First-principles data

According to HSE06-D3(BJ)//r²SCAN+rVV10 with a ωB97M-V cluster correction, the reaction O-GaEt(OH)* + H2O → O-Ga(OH)2* + C2H6 (co-reactant's ligand exchange; following O-H* + GaEt3 → O-GaEt2* + C2H6 and then O-GaEt2* + H2O → O-GaEt(OH)* + C2H6; the grafted Ga is bonded to one O and one OH of the surface) on (101) face of α-cristobalite (SiO2) bearing 4.9 single silanols (≡Si–OH) per square nanometre (1.63 nm² cell) (remark: not checked against measurements) has an overall reaction energy ΔE (isolated reactants → isolated products) of -0.01 eV, an energy of the adsorbed products relative to the separated reactants, prior to desorption of -0.32 eV and a ΔE_des (gaseous product) of 0.31 eV.
According to r²SCAN ΔSCF on r²SCAN+rVV10 geometries, an N atom (bonded to 2 C and Sn, and to Zr of the surface; one of 2 alike) of intact adsorbed Sn(NMe2)4 on bare monoclinic ZrO2(-111) (coverage 0.75 per nm²) (remark: its lab check passed, but had no case like this) has an E_B(N 1s) (adsorbate-free surface E_vac = 0, calibrated to one experimental line) of 402.96 eV.
At the r²SCAN level, AsIn (F-43m, #216) (in biaxial tension in (100), equal strains in the plane, free along its normal) shows a ΔV/V_0 at 0.8% biaxial strain of 0.7 %, a ΔV/V_0 at 2% biaxial strain of 1.7 %, a ΔV/V_0 at 4% biaxial strain of 3.2 %, a ΔV/V_0 at 6% biaxial strain of 4.5 %, a ΔV/V_0 at 8% biaxial strain of 5.6 % and a ΔV/V_0 at 10% biaxial strain of 6.4 %.
At the HISS level, the complex formed by carbon at a substitutional site and nitrogen at a substitutional site in diamond-cubic Ge (Fd-3m, #227) (net spin 0 μB at charge -1 and 1 μB at charge -2, in a metastable form at charge -1) (remark: it has rearranged away from the named sites; one charge is never the lowest (negative U); such values missed their lab check) shows a luminescence band width at 0 K for capture of an electron by the defect with charge -1 of 0.09 eV and an emission linewidth at 0 K for hole capture by the -2 charge state of 0.07 eV.
At the DD-RSH-CAM level, aluminum-site titanium in AlInP2 (P-4m2, #115) (remark: this method missed its lab check on levels) shows a zero-phonon transition energy for hole capture by the q = -1 defect of 1.69 eV, a Franck–Condon shift for hole capture at charge -1 of 0.17 eV, a mean energy of the phonons coupled to hole capture by a centre of charge -1 of 37 meV, a lower-bound estimate of the Huang–Rhys parameter S for hole trapping in charge state -1 of 4.6, a classical barrier ΔE_b for non-radiative hole capture in the -1 charge state of 3.39 eV and a PL peak position for radiative hole capture by the -1 charge state of 1.52 eV.
At the rev-vdW-DF2 level, CNH2 adsorbed on Al/Cu-terminated θ-CuAl2(101) (remark: this method missed its lab check) shows a reaction energy to form it from the gases CH4, NH3 and H2 of 2.02 eV.
At the DD-PBE0 on HSE06 geometries level, the complex formed by silicon-site boron and silicon-site boron in zinc-blende CSi (3C polytype, charge -1, spin 1/2, about Cs symmetry, nucleus: Si with 4 C at 1.87 to 1.90 Å, 1.87 Å from the atom with the most spin, mean of 2 alike) shows an atomic spin population (Voronoi partitioning) of 0.012 electrons.
According to RPBE//rev-vdW-DF2, Al(CH3)2Cl* → Al(CH3)Cl* + CH3* on PF3-precovered (2.9 nm⁻²) Al/Ir-terminated IrAl(110) (1.02 nm² cell) (remark: the saddle has no imaginary mode on a rigid slab; the clean surface's value is doubtful) has a ΔE_a,app (covered − clean), with gas-phase reference states of 1.05 eV.